DFT results

CsO12Te2V3 (P63); r2SCAN meta-GGA; volume 14 Å^3/atom